| Compound | System | Method | Remark | Result |
|---|---|---|---|---|
| silicon | In$_{\mathrm{Si}}$-Al$_{\mathrm{Si}}$, in its lowest form at each charge | DD-r²SCAN | - | relaxation volume (charge -1, Fermi level at the valence band top) 16.6 Å³; relaxation volume (charge -1, Fermi level at the conduction band bottom) 19.3 Å³; slope of the formation energy with tensile biaxial strain in the (001) plane (charge -1, Fermi level at the valence band top) -129 meV/%; slope of the formation energy with tensile strain under uniaxial stress along [110] (charge -1, Fermi level at the valence band top, minimum over orientations) -90 meV/%; slope of the formation energy with tensile strain under uniaxial stress along [110] (charge -1, Fermi level at the valence band top, maximum over orientations) -31 meV/% |
| zinc oxide | F$_{\mathrm{O}}$-Cu$_{\mathrm{Zn}}$, in its lowest form at each charge | HSEsol | not checked against measurements | relaxation volume (charge 0) 5.1 Å³; slope of the formation energy with tensile biaxial strain in the (001) plane (charge 0) -81 meV/%; slope of the formation energy with tensile strain under uniaxial stress along [100] (charge 0, minimum over orientations) -24 meV/%; slope of the formation energy with tensile strain under uniaxial stress along [100] (charge 0, maximum over orientations) -21 meV/% |
| gallium nitride | Pt$_{\mathrm{i}}$, in the lowest form on its migration path | DFT (PBEsol) | not checked against measurements | relaxation volume (charge 0) 22.4 Å³ |
| theta-tantalum nitride | Co$_{\mathrm{Ta}}$ | DFT (PBEsol) | not checked against measurements | relaxation volume -2.9 Å³; local moment on the solute 0.0 μB; change in the total moment from the defect 0.0 μB; slope of the formation energy with tensile biaxial strain in the (001) plane 72 meV/%; slope of the formation energy with tensile strain under uniaxial stress along [100] 25 meV/% |